First-principles data

HfTi2Pt4Sb4 (I-42m) | r2SCAN meta-GGA | formation energy -0.90 eV per atom
AgGe₂Mg₄Pt (P6̄m2) | r2SCAN+SOC | formation energy -0.27 eV per atom